Simulation summary

* cubic Y2O3, hafnium substituting for yttrium, global-minimum configuration found for each charge state: HSE06 (remark: not checked against measurements) relaxation volume (charge -1, Fermi level at the valence band top) -0.3 Å³, relaxation volume (charge -1, Fermi level at the conduction band bottom) -4.9 Å³, slope of the formation energy with tensile biaxial strain in the (001) plane (charge -1, Fermi level at the valence band top, minimum over orientations) -7 meV/%, slope of the formation energy with tensile biaxial strain in the (001) plane (charge -1, Fermi level at the valence band top, maximum over orientations) 8 meV/%, slope of the formation energy with tensile strain under uniaxial stress along [110] (charge -1, Fermi level at the valence band top, minimum over orientations) -37 meV/%, slope of the formation energy with tensile strain under uniaxial stress along [110] (charge -1, Fermi level at the valence band top, maximum over orientations) 43 meV/%
* α-MoSi2 (space group I4/mmm), Ga on Si's site: RPBE (remark: not checked against measurements) relaxation volume 2.6 Å³, slope of the formation energy with tensile biaxial strain in the (001) plane -1 meV/%, slope of the formation energy with tensile strain under uniaxial stress along [100] 0 meV/%
* 4H-SiC (space group P63mc), interstitial C next to interstitial H, in its lowest form at each charge: r2SCAN (remark: not checked against measurements) relaxation volume (charge +1, Fermi level at the valence band top) 13.6 Å³, relaxation volume (charge +1, Fermi level at the conduction band bottom) 14.0 Å³, slope of the formation energy with tensile biaxial strain in the (001) plane (charge +1, Fermi level at the valence band top) -382 meV/%, slope of the formation energy with tensile strain under uniaxial stress along [100] (charge +1, Fermi level at the valence band top, minimum over orientations) -185 meV/%, slope of the formation energy with tensile strain under uniaxial stress along [100] (charge +1, Fermi level at the valence band top, maximum over orientations) -88 meV/%
* PtSi (space group Pnma), off-center B_Pt: PBEsol (remark: the crystal distorts easily, so it may depend on the cell; a host atom left its site as it relaxed) relaxation volume (192-site supercell) -0.8 Å³, distance from the defect atom to the nearest Si atom 1.99 Å, displacement of the B defect atom from the center of its site 0.96 Å, Bader charge of the B defect atom -1.68 e